{"formula": "CaZn2", "sg": "No. 194", "xc": "r2SCAN", "compression modulus [GPa]": 55}
{"formula": "CaMnSe2", "sg": "No. 166", "xc": "r2SCAN", "compression modulus [GPa]": 61}
{"formula": "Cu3Mo2O9", "sg": "Pnma", "xc": "r2SCAN+U+rVV10", "compression modulus [GPa]": 57}
{"formula": "fcc Co", "xc": "r2SCAN", "compression modulus [GPa]": 212, "measured": "bulk modulus 187 GPa (fcc)"}
{"formula": "TiCoPt", "sg": "Pmmn", "xc": "r2SCAN", "compression modulus [GPa]": 187}
{"formula": "Li6OsN4", "sg": "No. 137", "xc": "PBEsol", "compression modulus [GPa]": 86}
{"formula": "Sr3Rh2O7", "sg": "No. 139", "xc": "r2SCAN", "compression modulus [GPa]": 150}
{"formula": "NiMn2S4", "sg": "No. 227", "xc": "r2SCAN", "compression modulus [GPa]": 77}
{"formula": "PuBr2Cl2", "sg": "No. 65", "xc": "r2SCAN+D4", "compression modulus [GPa]": 13}
{"formula": "Ac3CoO6", "sg": "No. 36", "xc": "r2SCAN", "compression modulus [GPa]": 104}
{"formula": "BaAs2P", "sg": "No. 2", "xc": "r2SCAN+rVV10", "compression modulus [GPa]": 44}
{"formula": "ZnGeAsP", "sg": "No. 24", "xc": "r2SCAN", "compression modulus [GPa]": 77}